Calculated properties

FePd3Sb8 (R-3)
functional: r²SCAN
N_3d(E_F) of Fe in states/(eV·Fe atom): 0.50
N_4d(E_F) of Pd in states/(eV·Pd atom): 0.090
N_5s(E_F) of Sb in states/(eV·Sb atom): 0.027
N_5p(E_F) of Sb in states/(eV·Sb atom): 0.27

WHf₆Sb₂ (P-62m)
functional: r²SCAN
N_5d(E_F) of Hf in states/(eV·Hf atom): 0.70
N_5d(E_F) of W in states/(eV·W atom): 0.59
N_5s(E_F) of Sb in states/(eV·Sb atom): 0.005
N_5p(E_F) of Sb in states/(eV·Sb atom): 0.072

Ga₂Cu₃Ba (Cmcm)
functional: r²SCAN
N_5d(E_F) of Ba in states/(eV·Ba atom): 0.79
N_3d(E_F) of Cu in states/(eV·Cu atom): 0.11
N_4s(E_F) of Ga in states/(eV·Ga atom): 0.051
N_4p(E_F) of Ga in states/(eV·Ga atom): 0.49

PtSbS (Pca2₁)
functional: r²SCAN
N_5d(E_F) of Pt in states/(eV·Pt atom): 0.25
N_5s(E_F) of Sb in states/(eV·Sb atom): 0.066
N_5p(E_F) of Sb in states/(eV·Sb atom): 0.17
N_3p(E_F) of S in states/(eV·S atom): 0.13

Ca5Mg4Ga (P4/mmm)
functional: r²SCAN
N_3d(E_F) of Ca in states/(eV·Ca atom): 0.73
N_4s(E_F) of Ga in states/(eV·Ga atom): 0.028
N_4p(E_F) of Ga in states/(eV·Ga atom): 0.64

LiPd6Be5 (Immm)
functional: r²SCAN
N_4d(E_F) of Pd in states/(eV·Pd atom): 0.19

FeY₃Si₃ (C2/m)
functional: r²SCAN
N_4d(E_F) of Y in states/(eV·Y atom): 0.65
N_3d(E_F) of Fe in states/(eV·Fe atom): 0.72
N_3p(E_F) of Si in states/(eV·Si atom): 0.16

CsCl-type MgY
functional: r²SCAN
N_4d(E_F) of Y in states/(eV·Y atom): 1.86

Zr2PdAl6 (P-3m1)
functional: r²SCAN
N_4d(E_F) of Zr in states/(eV·Zr atom): 0.53
N_4d(E_F) of Pd in states/(eV·Pd atom): 0.068
N_3p(E_F) of Al in states/(eV·Al atom): 0.096

ScMg3Au2 (Pmc21)
functional: r²SCAN
N_3d(E_F) of Sc in states/(eV·Sc atom): 1.30
N_5d(E_F) of Au in states/(eV·Au atom): 0.050

LaSc4Se6 (Cmcm)
functional: r²SCAN
N_5d(E_F) of La in states/(eV·La atom): 0.18
N_4f(E_F) of La in states/(eV·La atom): 0.099
N_3d(E_F) of Sc in states/(eV·Sc atom): 0.91
N_4p(E_F) of Se in states/(eV·Se atom): 0.050

Sc2S3-type diytterbium triselenide
functional: r2SCAN+rVV10
N_5d(E_F) of Yb in states/(eV·Yb atom): 0.051
N_4f(E_F) of Yb in states/(eV·Yb atom): 1.31
N_4p(E_F) of Se in states/(eV·Se atom): 0.29

NbTi₃C₂As₂ (P3m1)
functional: r²SCAN
N_3d(E_F) of Ti in states/(eV·Ti atom): 0.80
N_4d(E_F) of Nb in states/(eV·Nb atom): 0.84
N_2p(E_F) of C in states/(eV·C atom): 0.12
N_4s(E_F) of As in states/(eV·As atom): 0.017
N_4p(E_F) of As in states/(eV·As atom): 0.38

Na2IrO3 (C2/m)
functional: r²SCAN
N_5d(E_F) of Ir in states/(eV·Ir atom): 0.41
N_2p(E_F) of O in states/(eV·O atom): 0.079

GaNb₂Zr (Cmcm)
functional: r²SCAN
N_4d(E_F) of Zr in states/(eV·Zr atom): 1.07
N_4d(E_F) of Nb in states/(eV·Nb atom): 0.85
N_4s(E_F) of Ga in states/(eV·Ga atom): 0.030
N_4p(E_F) of Ga in states/(eV·Ga atom): 0.32

V₂MnTe₄ (C2/m)
functional: r²SCAN
N_3d(E_F) of Mn in states/(eV·Mn atom): 0.037
N_3d(E_F) of V in states/(eV·V atom): 0.60
N_5s(E_F) of Te in states/(eV·Te atom): 0.008
N_5p(E_F) of Te in states/(eV·Te atom): 0.14

PdIrRe₆ (P-6m2)
functional: r²SCAN
N_5d(E_F) of Re in states/(eV·Re atom): 0.49
N_5d(E_F) of Ir in states/(eV·Ir atom): 0.38
N_4d(E_F) of Pd in states/(eV·Pd atom): 0.16

Pt₃Rh₃Cr₂ (Pmmm)
functional: r²SCAN
N_3d(E_F) of Cr in states/(eV·Cr atom): 1.07
N_4d(E_F) of Rh in states/(eV·Rh atom): 1.19
N_5d(E_F) of Pt in states/(eV·Pt atom): 0.71

BaLaCu2Si2 (P-3m1)
functional: r²SCAN
N_5d(E_F) of Ba in states/(eV·Ba atom): 0.18
N_5d(E_F) of La in states/(eV·La atom): 0.32
N_4f(E_F) of La in states/(eV·La atom): 0.061
N_3d(E_F) of Cu in states/(eV·Cu atom): 0.12
N_3p(E_F) of Si in states/(eV·Si atom): 0.53

Sc2Nb4Zn3C3 (C2/c)
functional: r²SCAN
N_3d(E_F) of Sc in states/(eV·Sc atom): 0.63
N_4d(E_F) of Nb in states/(eV·Nb atom): 0.73
N_3d(E_F) of Zn in states/(eV·Zn atom): 0.017
N_2p(E_F) of C in states/(eV·C atom): 0.13

Al₄IrRuNi₂ (R-3m)
functional: r²SCAN
N_3d(E_F) of Ni in states/(eV·Ni atom): 0.69
N_4d(E_F) of Ru in states/(eV·Ru atom): 0.72
N_5d(E_F) of Ir in states/(eV·Ir atom): 0.56
N_3p(E_F) of Al in states/(eV·Al atom): 0.20

Au4SnSb (C2/m)
functional: r²SCAN
N_5d(E_F) of Au in states/(eV·Au atom): 0.094
N_5s(E_F) of Sn in states/(eV·Sn atom): 0.063
N_5p(E_F) of Sn in states/(eV·Sn atom): 0.44
N_5s(E_F) of Sb in states/(eV·Sb atom): 0.051
N_5p(E_F) of Sb in states/(eV·Sb atom): 0.62

TlICl₅ (C2/c)
functional: r2SCAN+rVV10
N_6s(E_F) of Tl in states/(eV·Tl atom): 0.24
N_6p(E_F) of Tl in states/(eV·Tl atom): 0.026
N_5p(E_F) of I in states/(eV·I atom): 0.041
N_3p(E_F) of Cl in states/(eV·Cl atom): 0.065

GaIn₂Rh₂ (Immm)
functional: r²SCAN
N_4d(E_F) of Rh in states/(eV·Rh atom): 0.43
N_5s(E_F) of In in states/(eV·In atom): 0.064
N_5p(E_F) of In in states/(eV·In atom): 0.26
N_4s(E_F) of Ga in states/(eV·Ga atom): 0.074
N_4p(E_F) of Ga in states/(eV·Ga atom): 0.17